crystal	case	functional	remark	overall reaction energy per atom removed [eV]
(112̄0)-oriented α-AlF₃	reaction Al* + 3 F* + 2 CH4(g) → Al vacancy + AlF(CH3)2(g) + 2 HF(g) at a top Al atom (originally bonded to 5 F), simulation cell with a 1.39 nm² cross-section parallel to the surface	HSE06-D3(BJ)//r2SCAN+rVV10	r2SCAN+rVV10 missed its lab check on which materials etch	7.44
fluorinated α-Al₂O₃ (0001) surface with an F coverage of 10.2 nm⁻²	reaction Al* + 3 F* + TMEDA(g) → Al vacancy + AlF3(TMEDA)(g) (TMEDA = tetramethylethylenediamine) at a top Al atom (originally bonded to 3 F and 3 O), restructured surface, 1.37 nm² supercell	r2SCAN+rVV10	not checked against measurements; the starting site has a lower form; the surface has many rebuilt forms, and lower ones may exist	2.42
β-ZrF4(100) with one added ZrF4 unit	reaction Zr* + 4 F* + 2 Hhfac(g) → ZrF2(hfac)2(g) + 2 HF(g) at the added Zr atom (originally bonded to 6 F), 1.54 nm² cell	HSE06-D3(BJ)//r2SCAN+rVV10	r2SCAN+rVV10 missed its lab check on which materials etch	1.29